single Ni atom adsorbed on monolayer WS2, non-reacted adsorption configuration
functional: rev-vdW-DF2
remark: the same calculation in r2SCAN+rVV10 missed its lab check; the program warned about an electronic state
energy gain on adsorption of an isolated atom, E(slab) + E(free atom) − E(adatom/slab): 3.17 eV

single Cu atom adsorbed on clean ZrN(100), non-reacted adsorption configuration
functional: r2SCAN+rVV10
remark: this method missed its lab check
energy gain on adsorption of an isolated atom, E(slab) + E(free atom) − E(adatom/slab): 2.48 eV

Co monomer on Ti(0001), non-reacted adsorption configuration
functional: r2SCAN+rVV10
remark: this method missed its lab check; the slab's magnetism may be an artefact
energy gain on adsorption of an isolated atom, E(slab) + E(free atom) − E(adatom/slab): 4.15 eV

a single Au adatom on monolayer MoS2, unreacted with the surface
functional: DFT-PBEsol
remark: the same calculation in r2SCAN+rVV10 missed its lab check
energy gain on adsorption of an isolated atom, E(slab) + E(free atom) − E(adatom/slab): 0.99 eV

a single Rh adatom on bare Ge(100), with buckled dimers (p(2×2)), including any reaction with the surface
functional: HSE06+D3(BJ)//r2SCAN+rVV10
remark: the same calculation in r2SCAN+rVV10 missed its lab check; an atom lies within the surface; it reacts with the surface, and a lower structure may well be missing
energy gain on adsorption of an isolated atom, E(slab) + E(free atom) − E(adatom/slab): 4.22 eV

single Al adatom on α-cristobalite SiO2(101) with 4.9 single silanols per nm², non-reacted adsorption configuration
functional: HSE06+D3(BJ)//r2SCAN+rVV10
remark: the same calculation in r2SCAN+rVV10 missed its lab check
energy gain on adsorption of an isolated atom, E(slab) + E(free atom) − E(adatom/slab): 0.83 eV

single Ir atom adsorbed on clean InP(110), any adsorbate–surface reaction included
functional: DFT-PBEsol
remark: the same calculation in r2SCAN+rVV10 missed its lab check; an atom lies within the surface; it reacts with the surface, and a lower structure may well be missing
energy gain on adsorption of an isolated atom, E(slab) + E(free atom) − E(adatom/slab): 6.26 eV

single Rh atom adsorbed on clean TiN(100), non-reacted adsorption configuration
functional: DFT-PBEsol
remark: the same calculation in r2SCAN+rVV10 missed its lab check
energy gain on adsorption of an isolated atom, E(slab) + E(free atom) − E(adatom/slab): 4.53 eV

isolated Cu adatom on Mo(110) with a 0.5 ML (2×1) overlayer of O occupying threefold hollow sites, non-reacted adsorption configuration
functional: r2SCAN+rVV10
remark: this method missed its lab check
energy gain on adsorption of an isolated atom, E(slab) + E(free atom) − E(adatom/slab): 3.00 eV

a single Pt adatom on bare cubic TaN(100), distorted, unreacted with the surface
functional: r2SCAN+rVV10
remark: this method missed its lab check; the program warned about an electronic state; the slab's magnetism may be an artefact; a soft, vacancy-free slab, unlike the real crystal
energy gain on adsorption of an isolated atom, E(slab) + E(free atom) − E(adatom/slab): 5.03 eV

Zn monomer on Ru(0001), non-reacted adsorption configuration
functional: r2SCAN+rVV10
remark: this method missed its lab check; the program warned about an electronic state
energy gain on adsorption of an isolated atom, E(slab) + E(free atom) − E(adatom/slab): 2.07 eV

single Pd atom adsorbed on monolayer WSe2, non-reacted adsorption configuration
functional: r2SCAN+rVV10
remark: this method missed its lab check
energy gain on adsorption of an isolated atom, E(slab) + E(free atom) − E(adatom/slab): 2.25 eV

a single Ru adatom on bare GaAs(110), including any reaction with the surface
functional: r2SCAN+rVV10
remark: this method missed its lab check; it reacts with the surface, and a lower structure may well be missing
energy gain on adsorption of an isolated atom, E(slab) + E(free atom) − E(adatom/slab): 4.19 eV

individual Pt adatom on monolayer graphene, non-reacted adsorption configuration
functional: r2SCAN+rVV10
remark: this method missed its lab check
energy gain on adsorption of an isolated atom, E(slab) + E(free atom) − E(adatom/slab): 1.74 eV

single Ta atom adsorbed on clean TaC(100), non-reacted adsorption configuration
functional: r2SCAN+rVV10
remark: this method missed its lab check
energy gain on adsorption of an isolated atom, E(slab) + E(free atom) − E(adatom/slab): 5.23 eV

single Pt adatom on 4H-SiC(0001), with one H on each top Si atom, any adsorbate–surface reaction included
functional: DFT-PBEsol
remark: the same calculation in r2SCAN+rVV10 missed its lab check; it reacts with the surface, and a lower structure may well be missing; the program warned about an electronic state
energy gain on adsorption of an isolated atom, E(slab) + E(free atom) − E(adatom/slab): 4.76 eV

one nickel atom adsorbed on a 1T-phase HfS2 monolayer, non-reacted adsorption configuration
functional: r2SCAN+rVV10
remark: this method missed its lab check
energy gain on adsorption of an isolated atom, E(slab) + E(free atom) − E(adatom/slab): 4.22 eV

a single Ru adatom on monolayer h-BN, unreacted with the surface
functional: DFT-PBEsol
remark: the same calculation in r2SCAN+rVV10 missed its lab check
energy gain on adsorption of an isolated atom, E(slab) + E(free atom) − E(adatom/slab): 1.62 eV

adsorbed Pt monomer on the p(2×2) buckled-dimer phase of clean Si(100), any adsorbate–surface reaction included
functional: HSE06+D3(BJ)//r2SCAN+rVV10
remark: the same calculation in r2SCAN+rVV10 missed its lab check; an atom lies within the surface; it reacts with the surface, and a lower structure may well be missing; the program warned about an electronic state
energy gain on adsorption of an isolated atom, E(slab) + E(free atom) − E(adatom/slab): 5.19 eV

single Rh adatom on hydroxylated α-Al2O3(0001), with 15.3 bridging OH per nm², non-reacted adsorption configuration
functional: rev-vdW-DF2
remark: the same calculation in r2SCAN+rVV10 missed its lab check
energy gain on adsorption of an isolated atom, E(slab) + E(free atom) − E(adatom/slab): 1.37 eV

a single W adatom on bare GaN(10-10), unreacted with the surface
functional: r2SCAN+rVV10
remark: this method missed its lab check
energy gain on adsorption of an isolated atom, E(slab) + E(free atom) − E(adatom/slab): 4.20 eV

single Bi atom adsorbed on clean AlN(10-10), non-reacted adsorption configuration
functional: DFT-PBEsol
remark: the same calculation in r2SCAN+rVV10 missed its lab check
energy gain on adsorption of an isolated atom, E(slab) + E(free atom) − E(adatom/slab): 2.20 eV

single Cu atom adsorbed on clean TiC(100), non-reacted adsorption configuration
functional: DFT-PBEsol
remark: the same calculation in r2SCAN+rVV10 missed its lab check
energy gain on adsorption of an isolated atom, E(slab) + E(free atom) − E(adatom/slab): 2.63 eV

isolated Ir atom adsorbed on the clean α-MoO3(010) surface, non-reacted adsorption configuration
functional: DFT-PBEsol
remark: the same calculation in r2SCAN+rVV10 missed its lab check
energy gain on adsorption of an isolated atom, E(slab) + E(free atom) − E(adatom/slab): 5.09 eV